{"formula": "Ni in place of one Rh atom in the top plane of the Rh(111) surface", "xc": "BEEF-vdW on rescaled rev-vdW-DF2 geometries", "remark": "the same calculation in rev-vdW-DF2 missed its lab check on pure metals", "E_f(Ni_Rh) referenced to solid Rh and FM bulk Ni [eV]": 0.08, "ΔE_seg (this site minus the equivalent site at 4.3 Å depth) [eV]": -0.19}
{"formula": "O in place of one Si atom 5.4 Å below the Si-terminated C49-TiSi2(021) surface", "case": "axes a < c < b", "xc": "RPBE on rescaled rev-vdW-DF2 geometries", "remark": "the same calculation in rev-vdW-DF2 missed its lab check on pure metals; the real surface would probably be partly covered by its own adatoms", "O_Si defect formation energy with chemical potentials from gas-phase H₂O minus H₂ for O and the elemental solid for Si [eV]": 1.90}
{"formula": "Ni in place of one Al atom 2.1 Å below the Al/Ni-terminated NiAl(110) surface", "xc": "BEEF-vdW on rescaled rev-vdW-DF2 geometries", "remark": "the same calculation in rev-vdW-DF2 missed its lab check on pure metals", "E_f(Ni_Al) referenced to solid Al and FM bulk Ni [eV]": 1.15, "ΔE_seg (this site minus the equivalent site at 4.2 Å depth) [eV]": 0.07}
{"formula": "Ga-doped Mo(110) (one substitutional Ga in the topmost layer)", "xc": "rev-vdW-DF2", "remark": "this method missed its lab check on pure metals", "Ga-on-Mo defect formation energy E_f (chemical potentials: gas-phase GaH₃ − 3/2 H₂ for Ga, elemental solid for Mo) [eV]": -2.81, "ΔE_seg (this site minus the equivalent site at 4.4 Å depth) [eV]": -1.24}
{"formula": "single Mo-for-Si substitution 0.6 Å under the mixed Co–Si termination of CoSi(100)", "xc": "rev-vdW-DF2", "remark": "this method missed its lab check on pure metals; the clean slab may be magnetic", "energy to replace one silicon atom with molybdenum using the elemental solids as reservoirs [eV]": 1.57}
{"formula": "Cu-doped Ru(10-10) (one substitutional Cu in the topmost layer)", "xc": "BEEF-vdW on rescaled rev-vdW-DF2 geometries", "remark": "the same calculation in rev-vdW-DF2 missed its lab check on pure metals", "energy to replace one ruthenium atom with copper using the elemental solids as reservoirs [eV]": -0.23, "ΔE_seg (this site minus the equivalent site at 4.6 Å depth) [eV]": -1.05}
{"formula": "indium substituting for a single silicon atom 3.5 Å beneath the nickel-terminated (100) surface of delta-Ni₂Si", "case": "indices refer to a cell with b < a < c", "xc": "BEEF-vdW on rescaled rev-vdW-DF2 geometries", "remark": "the same calculation in rev-vdW-DF2 missed its lab check on pure metals; the clean slab may be magnetic", "In-on-Si defect formation energy E_f (chemical potentials: gas-phase InH₃ − 3/2 H₂ for In, elemental solid for Si) [eV]": -0.04}
{"formula": "N-doped Ir(111) (one substitutional N in the topmost layer)", "case": "N shifts off the site during geometry optimization", "xc": "rev-vdW-DF2", "remark": "this method missed its lab check on pure metals; metastable, as the impurity lies lower away from the site", "N-on-Ir defect formation energy E_f (chemical potentials: gas-phase NH₃ − 3/2 H₂ for N, elemental solid for Ir) [eV]": 2.35, "ΔE_seg (this site minus the equivalent site at 4.4 Å depth) [eV]": -2.16}